DFT results

## ordered AuCuAl1.5In0.5Te4 (C2, no. 5)
LDA results
theoretical band gap: 0.48 eV

## CrGe2F6 (P-1, no. 2), 2D sheet, 2 layers
r2SCAN+rVV10 results
theoretical band gap: 1.40 eV

## Ba2CuO2F2 (I4/mmm, no. 139)
PBEsol+DMFT results
theoretical band gap: 0.88 eV

## Nb3VS10 (Pm, no. 6)
rVV10 results
theoretical band gap: 0.51 eV

## ZrAg2In (110) surface (Fm-3m, no. 225), 9.5 Å film
r2SCAN+SOC results
theoretical band gap: 0.00 eV

## PdAuIn (11-20) surface (R-3m, no. 166), 4.4 Å film
rev-vdW-DF2 results
theoretical band gap: 0.00 eV

## ordered Hg0.25Zn0.75Se (P3m1, no. 156)
LDA results
remark: doubtful: the gap is so narrow that the bands may be crossed or inverted
theoretical band gap: 0.05 eV

## Cd2HgSe2Te (010) surface (Cm, no. 8), 6.6 Å film
HSE06 results
theoretical band gap: 1.95 eV